Computed values

cubic Rh (Fm-3m), C interstitial (C_i), C at its preferred site, with 6 Rh in its coordination shell
functional: r2SCAN
minimum C-Rh distance: 2.01 Å
C offset from the nearest ideal Rh position: 1.90 Å